First-principles data

[transition-state theory on rev-vdW-DF2//r2SCAN+rVV10] amorphous Al2O3 with 7.2 OH per nm², MoCl5 adsorbed on a full inhibitor layer of (dimethylamino)dimethyl(3,3,3-trifluoropropyl)silane (bound by SiMe2(C2H4CF3)(NMe2) + H* → SiC5H10F3* + C2H7N; 1.8 per nm²), 1.11 nm² cell, gas at 10 Pa (remark: not checked against measurements; one patch of a glass that a learned potential made; the slab has a lower form; with estimated vibrations): log10 θ_mol,eq (fractional, non-reactive) at 400 °C = -11.6
[transition-state theory on rev-vdW-DF2//r2SCAN+rVV10] clean tungsten (110) surface, reaction C4H10N* + H2O → BuNH2 + OH* at a full inhibitor layer of butylamine (bound by BuNH2 → C4H10N* + ½ H2; 6.1 per nm²), in-plane cell area 1.48 nm², pressure of the gas 10 Pa (remark: r2SCAN+rVV10 missed its lab check on layers' densities and losses; the loss may only thin the layer): log10 of the net rate per site in s⁻¹ at 150 °C, ignoring competing reactions = -6.2, log10 of the net rate per site in s⁻¹ at 250 °C, ignoring competing reactions = -4.7, log10 of the net rate per site in s⁻¹ at 350 °C, ignoring competing reactions = -3.7, log10 of the net rate per site in s⁻¹ at 450 °C, ignoring competing reactions = -3.0
[r2SCAN+rVV10] amorphous HfO2 with 6.7 OH per nm², carrying the product of O-H* + Ru(cymene)(chd) → O-Ru(cymene)(chd·H)*, reaction Ru(cymene)(chd·H)* + H2 → RuH(cymene)* + chd·H2, 1.19 nm² cell (remark: not checked against measurements; one patch of a glass that a learned potential made): reaction energy with the products still adsorbed, referenced to the separated reactants = 0.97 eV, ΔE_rxn (separated reactants → separated products) = 1.48 eV, reaction energy for desorption of the gaseous product = 0.51 eV
[transition-state theory on r2SCAN+rVV10] clean ruthenium (0001) surface, reaction Ru(acac)3 → Ru(acac)2* + acac* (Ru(acac)3 = tris(acetylacetonato)ruthenium), in-plane cell area 1.57 nm², pressure of the gas 10 Pa (remark: this method missed its lab check on sticking probabilities; a higher saddle may lie on the way; crowded by its periodic images; the adsorbed molecule has a nearly broken bond; the product can fall back, so it assumes a further step that takes 1 s): log10 of the net rate per site in s⁻¹ at 150 °C, ignoring competing reactions = -2.3, log10 of the net rate per site in s⁻¹ at 250 °C, ignoring competing reactions = -1.8, log10 of the net rate per site in s⁻¹ at 350 °C, ignoring competing reactions = -1.4, log10 of the net rate per site in s⁻¹ at 450 °C, ignoring competing reactions = -1.1
[HSE06-D3(BJ)//r2SCAN+rVV10] amorphous MoO3 with 4.1 OH/nm² (model of the native oxide on Mo), reaction [C4H12NSi]* + Ru(tmm)(CO)3 → [C4H12NSi]Ru(tmm)(CO)2* + CO (Ru(tmm)(CO)3 = tricarbonyl(trimethylenemethane)ruthenium) at a full inhibitor layer of bis(dimethylamino)dimethylsilane (bound by SiMe2(NMe2)2 + H* → SiC4H12N* + C2H7N; 2.0 per nm²), less one molecule per cell,, A = 1.46 nm² per cell (remark: not checked against measurements; from a constrained structure, not a true saddle; its electronic state is in doubt; one patch of a glass that a learned potential made): transition-state energy referenced to the reactants at infinite separation = 0.78 eV, transition-state energy relative to the adsorbed state = 1.75 eV
[transition-state theory on optB88-vdW//r2SCAN+rVV10] bare Cu(100), reaction [C4H9S]* + MoCl5 → Cl* + [C4H9S]MoCl4 at a full inhibitor layer of butanethiol (bound by BuSH → C4H9S* + ½ H2; 5.9 per nm²), 1.01 nm² cell, gas at 10 Pa (remark: not checked against measurements; a lower path may exist; an inhibitor lifts off the surface, over an unknown barrier; each molecule is taken to wait as the bound ion; from a constrained structure, not a true saddle; includes a rearrangement of the surface; other bonds change too; the adsorbed precursor is ionized, so this holds only at about one per cell; the top may be a constrained point on the way into the layer; with estimated vibrations): Arrhenius activation energy Ea with the adsorbed state as initial state, T = 400 °C = 2.10 eV, log10 of the surface reaction rate constant relative to the adsorbed state, k in s⁻¹, T = 400 °C = -3.6
[optB88-vdW//r2SCAN+rVV10] bare cubic TaN(100), distorted, reaction Ru(chd)(CO)3 → C9H7O3Ru* + H* (by C-H scission, on the surface's metal atoms; Ru(chd)(CO)3 = tricarbonyl(1,3-cyclohexadiene)ruthenium), 1.54 nm² cell (remark: not checked against measurements; a structure isn't fully relaxed; its electronic state is in doubt; other bonds change too; the ideal slab's distortion is peculiar to this cell): reaction energy with the products still adsorbed, referenced to the separated reactants = -2.64 eV
[transition-state theory on r2SCAN+rVV10] amorphous SiO2 film surface with an areal OH density of 4.1/nm², reaction O-H* + MoO2Cl2 → O-MoO2Cl* + HCl at a full inhibitor layer of benzoic acid (bound by PhCOOH + OH* → C7H5O2* + H2O; 3.4 per nm²), less one molecule per cell,, in-plane cell area 1.45 nm², pressure of the gas 10 Pa (remark: not checked against measurements; one patch of a glass that a learned potential made; the slab has a lower form; with estimated vibrations): Arrhenius activation energy Ea with the adsorbed state as initial state, T = 400 °C = 0.99 eV
[transition-state theory on r2SCAN+rVV10] TiN (100), bare, reaction Ru(tmm)(CO)3 → Ru(tmm)(CO)2* + CO* (Ru(tmm)(CO)3 = tricarbonyl(trimethylenemethane)ruthenium) at a full inhibitor layer of benzoic acid (bound by PhCOOH → C7H5O2* + ½ H2; 5.6 per nm²), in-plane cell area 1.78 nm², pressure of the gas 10 Pa (remark: not checked against measurements; a surface atom is drawn up, over an unknown barrier; from a constrained structure, not a true saddle; with estimated vibrations): Arrhenius activation energy Ea with the adsorbed state as initial state, T = 250 °C = 6.79 eV, log₁₀ of the Arrhenius prefactor for the surface reaction starting from the adsorbed state, in s⁻¹, at 250 °C = 11.3, log10 of the surface reaction rate constant relative to the adsorbed state, k in s⁻¹, T = 250 °C = -54.1, log10 of the reactive sticking coefficient at 250 °C = -68.7
[optB88-vdW//r2SCAN+rVV10] Cu2O(100) with 5.6 bridging OH per nm² (a model of copper's native oxide), carrying the product of O-H* + CoCp2 → O-Co(C5H5)* + CpH, reaction Co(C5H5)* + H2 → CoH* + CpH, A = 1.43 nm² per cell (remark: not checked against measurements; a spin crossing wasn't calculated; the precursor's own reaction is doubtful): transition-state energy referenced to the reactants at infinite separation = 0.38 eV
[HSE06-D3(BJ)//r2SCAN+rVV10] clean Ge(100)-p(2×2) with buckled dimers, reaction Si2H6 → SiH2(SiH3)* + H*, A = 1.28 nm² per cell (remark: not checked against measurements): reaction energy with the products still adsorbed, referenced to the separated reactants = -1.63 eV
[transition-state theory on r2SCAN+rVV10] clean cobalt (0001) surface, bis(ethylcyclopentadienyl)ruthenium adsorbed on a full inhibitor layer of acetic acid (bound by AcOH → C2H3O2* + ½ H2; 6.8 per nm²), less one molecule per cell,, in-plane cell area 1.47 nm², pressure of the gas 10 Pa (remark: not checked against measurements; with estimated vibrations): log10 θ_mol,eq (fractional, non-reactive) at 250 °C = -10.2
[r2SCAN+rVV10] hydroxylated rutile SnO2(110) carrying 4.7 terminal OH per nm² and 4.7 bridging OH per nm², RuO4 adsorbed, A = 1.29 nm² per cell (remark: not checked against measurements; sensitive to the slab's thickness): E_ads of the molecule (negative = bound) = -0.49 eV
[rev-vdW-DF2//r2SCAN+rVV10] w-CoO(0001) with a bridging OH density of 5.7 × 10¹⁴ cm⁻² (Co native oxide model), reaction O-H* + HfCp(NMe2)3 → O-Hf(C5H5)(NMe2)2* + HNMe2 (HfCp(NMe2)3 = (cyclopentadienyl)tris(dimethylamido)hafnium), A = 1.40 nm² per cell (remark: not checked against measurements; this method nearly closes the oxide's gap): reaction energy with the products still adsorbed, referenced to the separated reactants = -2.65 eV, ΔE_rxn (separated reactants → separated products) = -2.18 eV, reaction energy for desorption of the gaseous product = 0.47 eV
[transition-state theory on HSE06-D3(BJ)//r2SCAN+rVV10] (0001)-oriented β-Si3N4 surface exposing 6.0 Si-H sites/nm² and 6.0 NH sites/nm², tricarbonyl(trimethylenemethane)ruthenium adsorbed, in-plane cell area 1.50 nm², pressure of the gas 10 Pa (remark: not checked against measurements): log10 θ_mol,eq (fractional, non-reactive) at 250 °C = -7.8
[transition-state theory on r2SCAN+rVV10] clean molybdenum (110) surface, MoCl5 adsorbed on a full inhibitor layer of butyltrihydroxysilane (bound by Si(nBu)(OH)3 → SiC4H11O3* + ½ H2; 5.2 per nm²), in-plane cell area 1.54 nm², pressure of the gas 10 Pa (remark: not checked against measurements; each molecule is taken to wait as the bound ion; the adsorbed precursor is ionized, so this holds only at about one per cell; the reference layer relaxed to a lower form; with estimated vibrations): log10 θ_mol,eq (fractional, non-reactive) at 400 °C = -1.0
[r2SCAN+rVV10] Si(100)-(2×1), with one Cl on each dimer atom, bis(ethylbenzene)molybdenum adsorbed, 1.18 nm² cell (remark: an electron probably moves on adsorption): dipole moment change per cell upon adsorption (positive end outward = positive) = 1.21 e Å, zero-point energy correction to the adsorption energy = 0.05 eV, molar entropy of adsorption (harmonic) at 250 °C and 1 bar = -195 J/(mol K)
[r2SCAN+rVV10] (0001)-oriented hexagonal La2O3 with a hydroxyl-terminated surface carrying 10.0 OH sites per nm², reaction O-H* + MoO2Cl2 → O-MoOCl2(OH)*, A = 1.20 nm² per cell (remark: other bonds change too; the saddle may be that of another motion; the slab has a lower form; the surface has many forms, and lower ones may exist): net Bader charge of the reacting Mo atom at the TS = 2.69 e
[optB88-vdW//r2SCAN+rVV10] amorphous Ta2O5 film surface with an areal OH density of 4.7/nm², reaction O-H* + Ru(cymene)(chd) → O-Ru(cymene)(chd·H)* (Ru(cymene)(chd) = (1,3-cyclohexadiene)(p-cymene)ruthenium), A = 1.27 nm² per cell (remark: r2SCAN+rVV10 missed its lab check on barriers; a lower path may exist; one patch of a glass that a learned potential made; the slab has a lower form): transition-state energy relative to the adsorbed state = 0.93 eV, transition-state energy referenced to the reactants at infinite separation = -0.70 eV